Calculated properties

Crystal; Space group; Case; Theory; Remark; Result
ZrSiO4; I4_1/amd, tetragonal; substitutional antimony impurity at the silicon site; DFT (r2SCAN); -; "net atomic charge of Sb from Bader analysis, defect charge state +1 2.96 e; net atomic charge of Sb from Bader analysis, defect charge state 0 2.42 e; net atomic charge of Sb from Bader analysis, defect charge state -1 1.98 e"
α-quartz SiO2(10-10) with a vicinal silanol density of 7.6 nm⁻²; -; etch step (*O)3SiF + HF(g) + NH3(g) → (*O)2SiF2 + *OH + NH3(g) (HF breaking the Si-O back bond, with NH3 as the proton's relay), 1.31 nm² slab model; HSE06-D3(BJ)//r2SCAN+rVV10 with a CCSD(T) cluster correction; "not checked against measurements; the reference surface relaxed to a lower form"; "energy of reaction for infinitely separated reactants and products 0.23 eV; reaction energy before product desorption (relative to isolated reactants) -0.08 eV"
amorphous HfO2 with a surface OH density of 6.7 nm⁻²; -; "band of the antisymmetric Si-C stretch of CH3 bonded to Si (mixed with the rock of CH3 bonded to Si; 2 modes per cell) at the reacting site after the step O-H* + SiMe3(NMe2) → O-SiMe3* + HNMe2, A_cell = 1.2 nm²"; DFT (PBEsol); "not checked against measurements; one small patch, and a learned potential made the glass; the product may have lower forms; rough, from few k-points"; absolute IR intensity A per cell (E ∥ surface, both directions summed) 1.0 km/mol
AlNi3; Pm-3m, cubic; He bound to the Al vacancy; DFT (r2SCAN); "not checked against measurements; run without spin, though r2SCAN would give the crystal moments"; "log10 of the vacancy-to-host-atom ratio at which half of the helium is trapped at 100 °C -36.9; log10 of the vacancy-to-host-atom ratio at which half of the helium is trapped at 400 °C -20.4; log10 of the vacancy-to-host-atom ratio at which half of the helium is trapped at 800 °C -12.8"
Ti5Si3; P6_3/mcm, hexagonal; Mn5Si3 structure, under uniaxial tensile stress along [0001]; RPBE; -; "Cauchy stress at 1% tensile strain 2.37 GPa; Cauchy stress at 2.5% tensile strain 5.65 GPa; Cauchy stress at 5% tensile strain 10.4 GPa; Cauchy stress at 7.5% tensile strain 14.3 GPa"
amorphous In-Ga oxide (In:Ga = 1:2); -; "In atom (with a share of the trapped electrons; neighbours O at 2.17, 2.29, 2.31 and 2.34 Å; nearest metal Ga at 2.60 Å; 3.25 Å from the defect) at interstitial H (charge -1; as a hydroxyl; nearest metals Ga at 2.4 Å, Ga at 2.5 Å, Ga at 2.6 Å, Ga at 2.6 Å and In at 2.8 Å)"; LAK ΔSCF on r2SCAN geometries; "not checked against measurements; a learned potential made the glass; metals trap two of the electrons, and in HSE06 such forms are almost never as stable as charge +1; includes a lasting rearrangement of the glass; without the cell's charged background, about 0.2 eV higher per unit of positive charge"; In 3d core-level binding energy shift relative to the In average in the defect-free film -0.22 eV
3-atom Mg nanocluster on bare Si-Co-Si-terminated CoSi2(111); -; putative global minimum, unreacted with the surface; r2SCAN+rVV10; this method missed its lab check; "Eb/n relative to isolated adatoms (positive = attractive) -0.28 eV; single-atom removal energy, referenced to an isolated adatom on the surface -0.50 eV; E_form per atom (vs. bulk metal) -1.11 eV; per-atom atomization energy of the supported cluster, to free atoms and the bare surface 2.93 eV"
NbAs; I4_1md, tetragonal; freestanding 0.69 nm thick membrane with (100) surface orientation, made, 4-layer slab at 300 K, current in the [010] direction, from site projections within atomic spheres; DFT (r2SCAN); "magnetic here, unlike the bulk, perhaps spuriously; functionals differ widely on its moments; another spin state competes"; "ballistic conductance projected onto layer 1 from the top (Nb + As), normalized to the total 29.2 %; ballistic conductance projected onto layer 2 from the top (Nb + As), normalized to the total 20.8 %"
bromine-doped ZnTe (F-43m) with a dopant concentration of 2.8×10²⁰ atoms/cm³ (1.56% of the tellurium replaced); -; ordered neutral dopants, r2SCAN+rVV10 lattice parameters of the pristine host, spin-orbit coupling neglected; DFT (r2SCAN); the same calculation in HSE06 missed its lab check; "ΔEBM (pristine host, rigid-band model, equal electron density) 0.534 eV; optical effective mass m*_opt from rigidly filling the undoped host's conduction band with as many electrons 0.232 m0; unscreened ħω_p (undoped host, rigid bands, same electron concentration) 1.29 eV"
InGaZnO4 quenched into the amorphous state at 3 K ps⁻¹; -; "Ga atom (bonded to 5 O; 2.13 Å from the defect) at an O vacancy (charge +2; the missing O was bonded to 3 Ga; nearest metals Ga at 1.6 Å, Ga at 2.1 Å, Ga at 2.7 Å, Ga at 2.7 Å and In at 3.2 Å)"; DFT (r2SCAN); "such values missed their lab check; a learned potential made the glass; includes a lasting rearrangement of the glass"; "⁷¹Ga QCC (C_Q) -23.5 MHz; quadrupolar asymmetry parameter ηQ 0.63"
Si; Fd-3m, cubic; As interstitial at the perfect screw (0°) dislocation, Burgers vector 1/2⟨110⟩, line along ⟨110⟩, core structure: glide set, reconstructed with a double period, one defect per 15.4 Å of line; DFT (r2SCAN); -; "nearest-neighbor distance of As at the dislocation core, charge state -1 2.33 Å; q_Löwdin(As) at the dislocation core, defect charge q = -1 -0.25 e; distance of the lowest-energy site from the dislocation core centre, charge state -1 0.4 Å; excess Voronoi volume of its most stable site in the clean dislocation core, for charge state -1 4.7 %"
vapor-phase conversion of InCl3 and GeH3 into InCl2 and GeH3Cl by an abstraction mechanism; -; -; transition-state theory with Eckart tunneling on ωB97M-V//ωB97X-D3(BJ); overstated, as the saddle lies below the reactants; "log10 k at 100 °C (high-pressure limit, k in cm³ molecule⁻¹ s⁻¹) -13.1; log10 k at 200 °C (high-pressure limit, k in cm³ molecule⁻¹ s⁻¹) -13.1; log10 k at 300 °C (high-pressure limit, k in cm³ molecule⁻¹ s⁻¹) -13.1; log10 k at 400 °C (high-pressure limit, k in cm³ molecule⁻¹ s⁻¹) -13.1"